Simulation summary

1. SrO2 (C2/c), (010) surface, 3.8 Å film: HSE06 hybrid DFT ionization energy 5.54 eV
2. ZrSSe (P2/m), sheet, 1 layer: r2SCAN+rVV10 ionization energy 6.22 eV
3. KInS (#63), (001) facet, 6.0-Å-thick slab: HSE06 hybrid DFT ionization energy 4.18 eV
4. Hf4SSe6Te (#8), 2D slab, 1L: vdW-DF2 ionization energy 5.49 eV
5. MgHgTe2 (#122), (110) facet, 13.7-Å-thick slab: N12 ionization energy 5.08 eV
6. Be2ZnTe3 (#9), (010) facet, 18.3-Å-thick slab: r2SCAN meta-GGA ionization energy 5.42 eV
7. MgCd2Se3 (#164), (10-10) facet, 13.7-Å-thick slab: LAK ionization energy 6.08 eV
8. MoGeO4 (#109), (110) facet, 6.8-Å-thick slab: MS1 ionization energy 5.78 eV